Computed values

Within r2SCAN meta-GGA, molybdenum on a copper site at a coherent twin boundary (CTB) on (111) in copper (Cu) in Fm-3m (remark: this method missed its lab check) is found to have a Δγ per 1% of sites (dilute random solution estimate) of 2.5 mJ/m².
Nb substituting for Ru at the I2 intrinsic stacking fault on (0001) in ruthenium metal (Ru) in P6_3/mmc was studied in r2SCAN meta-GGA (remark: this method missed its lab check), where its Δγ per 1% of sites (dilute random solution estimate) equals -13.2 mJ/m².
Sc substituting for Au at an intrinsic stacking fault (ISF) on (111) in gold (Au) in Fm-3m was studied in r²SCAN (VASP) (remark: this method missed its lab check), where its Δγ per 1% of sites (dilute random solution estimate) equals 1.4 mJ/m².
Within r2SCAN meta-GGA, Pt substituting for Rh at an intrinsic stacking fault (ISF) on (111) in metallic rhodium (Rh) in Fm-3m (remark: this method missed its lab check) is found to have a Δγ per 1% of sites (dilute random solution estimate) of 2.9 mJ/m².
V on Ag's site at the coherent twin boundary on (111) in Ag in Fm-3m was studied in r2SCAN meta-GGA (remark: this method missed its lab check), where its Δγ per 1% of sites (dilute random solution estimate) equals 0.7 mJ/m².
Ga substituting for Zr at the I2 intrinsic stacking fault on (0001) in zirconium (Zr) in P6_3/mmc was studied in r2SCAN meta-GGA (remark: this method missed its lab check), where its Δγ per 1% of sites (dilute random solution estimate) equals -16.0 mJ/m².